With optB88-vdW//rev-vdW-DF2, we obtain for the reaction AlH(dmap)* → Al(dmap)* + H* on Al/Cu-terminated θ-CuAl2(101) (dmap: 1-dimethylamino-2-propoxide) (remark: the same calculation in rev-vdW-DF2 missed its lab check) an intrinsic activation energy of the surface step, from the adsorbed reactant of 0.49 eV.

Calculations on breakdown of AlH(CH$_3$)$_2$ already adsorbed on Al/Ru-terminated RuAl(110) into AlH(CH$_3$)* and CH$_3$* with rev-vdW-DF2 (remark: this method missed its lab check; it probably has a faster way to split; the saddle is mainly another motion than the bond's breaking) yield an intrinsic activation energy of the surface step, from the adsorbed reactant of 0.06 eV and a saddle-point energy with respect to the gaseous reactant of -2.75 eV.

Calculations on the reaction Co(acac)2* → Co(acac)* + acac* on Si-terminated CoSi2(111) precovered with 2.7 N(CH3)2 per nm² (1.49 nm² cell, acac: acetylacetonate) with rev-vdW-DF2 (remark: this method missed its lab check on clean surfaces' barriers) yield an intrinsic activation energy of the surface step, from the adsorbed reactant of 0.20 eV, a saddle-point energy with respect to the gaseous reactant of -1.37 eV and a transition-state energy relative to that on the clean surface, both referenced to the gas phase of 0.02 eV.

With optB88-vdW//rev-vdW-DF2, we obtain for the reaction SiH2I2* → SiH2I* + I* on Ni/Si-terminated NiSi(111) precovered with 1.9 dmap per nm² (1.54 nm² cell, dmap: 1-dimethylamino-2-propoxide) (remark: the same calculation in rev-vdW-DF2 missed its lab check on clean surfaces' barriers; the layer has a lower arrangement that the search missed) an intrinsic activation energy of the surface step, from the adsorbed reactant of 0.21 eV, a reverse barrier referenced to the products adsorbed separately of 1.76 eV and a saddle-point energy with respect to the gaseous reactant of -0.82 eV.

Calculations on CH$_3$CH(CH$_3$)OH(ads) → CH$_3$C(CH$_3$)OH(ads) + H(ads) on Rh(111) at a F precoverage of 9.9 nm⁻² (A = 1.01 nm²) with RPBE//rev-vdW-DF2 (remark: the barrier may be too high, as the path starts above the reactants' lowest state; only an estimate, as no saddle converged) yield an intrinsic activation energy of the surface step, from the adsorbed reactant of 1.47 eV and a transition-state energy relative to that on the clean surface, both referenced to the gas phase of 0.08 eV.

Calculations on the reaction NiCp(NO)* → Ni(NO)* + (Cp)* on Si-terminated NiSi2(111) precovered with 5.2 I per nm² (A = 1.15 nm²) with RPBE//rev-vdW-DF2 (remark: an adsorbed state may be short-lived; the reactant is unbound in this method, so this means little) yield an intrinsic activation energy of the surface step, from the adsorbed reactant of 0.71 eV.

With RPBE//rev-vdW-DF2, we obtain for Ni(iPr-amd)2* → Ni(CH$_3$CH(CH$_2$)NC(CH$_3$)NCH(CH$_3$)CH$_3$)(iPr-amd)* + H* on Al/Ni-terminated NiAl(110) with 2.4 CH$_3$ per nm² preadsorbed (1.64 nm² cell, iPr-amd: N,N'-diisopropylacetamidinate) (remark: DFT didn't follow the whole path; the reactant is unbound in this method, so this means little) an intrinsic activation energy of the surface step, from the adsorbed reactant of 1.17 eV.

With r²SCAN+rVV10//rev-vdW-DF2, we obtain for Mo(CO)$_2$(ads) → Mo(CO)(ads) + CO(ads) on C-covered Mo(110), initial C coverage 11.6 atoms nm⁻² (A = 1.12 nm²) (remark: the same calculation in rev-vdW-DF2 missed its lab check on clean surfaces' barriers; the surface itself rearranges; the layer rearranges into a lower form than its reference; the layer has a lower arrangement that the search missed; counts from the reactant's rearranged layer; the search may have missed a lower arrangement of the layer; may include a further rebuilding of the surface) an intrinsic activation energy of the surface step, from the adsorbed reactant of 1.47 eV and a reverse barrier referenced to the products adsorbed separately of 1.06 eV.